r2SCAN meta-GGA gives K2RuW3O12 [R-3m] a ΔHf of -2.11 eV atom⁻¹. r2SCAN+rVV10 predicts that triclinic Cd(N₂H₅)₂(SO₄)₂ [#2] has an energy separation between the two highest valence bands of 0.16 eV.